First-principles data

CCHC(C)O_ads on molybdenum (321) was studied in rev-vdW-DF2 (remark: this method missed its lab check), where its ΔE_form with CH4, H2O and H2 gases as the energy reference equals 2.81 eV.
substitutional F on the O site in amorphous Ga-Zn-O (Ga:Zn = 1:5) (at an O site originally bonded to Ga at 1.82 Å, Ga at 1.84 Å, Zn at 1.98 Å, Fermi level at the conduction band minimum, against ½F2 and ½O2) was studied in r²SCAN (remark: a learned potential made the glass; not checked against measurements; one site in one model; the ion has left its site, so it's more like an interstitial near a neutral vacancy), where its energy required to form the defect in charge state -1 equals 0.34 eV.
Al(iPr-amd)Cl adsorbed on Al/Co-terminated CoAl(110) (iPr-amd: N,N'-diisopropylacetamidinate) was studied in r²SCAN+rVV10//rev-vdW-DF2 (remark: the same calculation in rev-vdW-DF2 missed its lab check; the program warned about an electronic state; the slab's lower magnetic state isn't used), where its formation energy referenced to solid Al and gas-phase CH4, NH3, HCl and H2 equals 2.85 eV.
Within RPBE//rev-vdW-DF2, the ruthenium adatom on Ru(0001) with preadsorbed silicon at an areal density of 15.7 Si atoms/nm² (1.02 nm² cell) (remark: the same calculation in rev-vdW-DF2 missed its lab check on clean surfaces; the layer is metastable) is found to have a formation energy relative to the Ru bulk phase of 0.16 eV and a ΔΔE_ads vs. clean surface (positive = weaker binding) of -1.07 eV.
SiH2Cl_ads on tungsten (110) was studied in RPBE//rev-vdW-DF2 (remark: the same calculation in rev-vdW-DF2 missed its lab check; some starts fell apart, so it may be short-lived), where its ΔE_form with SiH4, HCl and H2 gases as the energy reference equals -2.52 eV.
Within rev-vdW-DF2, H adatom on Rh(111) already carrying 4.0 NH species/nm² (1.01 nm² cell) (remark: this method missed its lab check on clean surfaces) is found to have a reaction energy of formation from gaseous H2 of -0.45 eV and a ΔΔE_ads vs. clean surface (positive = weaker binding) of 0.07 eV.
F_O in low-density a-InGaZnO4 (5.53 g/cm³) (at an O site originally bonded to Ga at 1.86 Å, Zn at 1.94 Å, In at 2.32 Å, In at 2.40 Å, Fermi level at the conduction band minimum, against ½F2 and ½O2) was studied in HISS (remark: a learned potential made the glass; not checked against measurements; one site in one model), where its energy required to form the defect in charge state +1 equals -0.39 eV and its energy required to form the defect in charge state -1 equals 0.43 eV.
Ti(cyclo[CCHCHCHCH]) adsorbed on Al-terminated γ-TiAl(110) was studied in RPBE//rev-vdW-DF2 (remark: the same calculation in rev-vdW-DF2 missed its lab check), where its formation energy referenced to solid Ti and gas-phase CH4 and H2 equals 5.77 eV.
Within optB88-vdW//rev-vdW-DF2, TaNF2 adsorbed on the nitrogen-terminated (10-11) face of epsilon-phase TaN (remark: the same calculation in rev-vdW-DF2 missed its lab check) is found to have a formation energy relative to Ta(s), HF(g), NH3(g) and H2(g) of -5.66 eV.
N on O's site in amorphous In-Ga-Zn oxide (In:Ga:Zn = 3:1:1) (at an O site originally bonded to In at 2.12 Å, In at 2.24 Å, In at 2.34 Å, In at 2.37 Å, Fermi level at the conduction band minimum, against ½N2 and ½O2) was studied in HISS (remark: a learned potential made the glass; not checked against measurements, and a related check on crystals missed; one site in one model; includes a lasting rearrangement of the glass), where its energy required to form the defect in charge state +1 equals 5.23 eV.
N on O's site in amorphous In-Ga oxide (In:Ga = 1:1) (mean over 5 sites with 1 In + 3 Ga around the defect's anion, Fermi level at the conduction band minimum, against ½N2 and ½O2) was studied in HSE (remark: a learned potential made the glass; not checked against measurements, and a related check on crystals missed), where its energy required to form the defect in charge state -1 equals 3.84 eV.
substitutional F on the O site in amorphous In-Ga-O (In:Ga = 1:5) (at an O site originally bonded to Ga at 1.84 Å, Ga at 1.84 Å, Ga at 1.92 Å, Fermi level at the conduction band minimum, against ½F2 and ½O2) was studied in DD-PBE0 (remark: a learned potential made the glass; not checked against measurements; one site in one model), where its energy required to form the defect in charge state +1 equals 1.24 eV and its energy required to form the defect in charge state -1 equals 0.70 eV.
In on Al's site near the interface of amorphous Al2O3 on amorphous InGaZnO4 (0.2 Å into the amorphous InGaZnO4 from interface 1, at a site bonded to 5 O, Fermi level at the VBM of amorphous InGaZnO4, against tetragonal In and fcc Al) was studied in HSE (remark: one site in one model; a hybrid's energy for a metal is a doubtful reference; not checked against measurements), where its formation energy of the +2 charge state equals 2.22 eV, its formation energy of the +1 charge state equals 3.92 eV and its formation energy of the 0 charge state equals 4.85 eV.
SiHN(CH3)2 adsorbed on Si-terminated tetragonal MoSi2(112) was studied in RPBE//rev-vdW-DF2 (remark: the same calculation in rev-vdW-DF2 missed its lab check; the surface itself rearranges), where its formation energy referenced to gas-phase CH4, NH3, SiH4 and H2 equals 1.72 eV.
interstitial O in amorphous In-Ga-Zn oxide (In:Ga:Zn = 5:1:3) (mean over sites, Fermi level at the conduction band minimum, against ½O2) was studied in r²SCAN (remark: a learned potential made the glass; not checked against measurements, and a related check on crystals missed), where its energy required to form the defect in charge state 0 equals 0.71 eV and its energy required to form the defect in charge state -2 equals -0.46 eV.
a-In-Ga-Zn-O (In:Ga:Zn = 2:1:3) containing an F_i defect (at a site where it rests at charge -1 as a fluoride ion, with F bonded to In at 2.15 Å, In at 2.17 Å, In at 2.62 Å, Fermi level at the conduction band minimum, against ½F2) was studied in HSE06 (relaxed in HSE06) (remark: a learned potential made the glass; not checked against measurements; one site in one model), where its energy required to form the defect in charge state -1 equals -3.44 eV.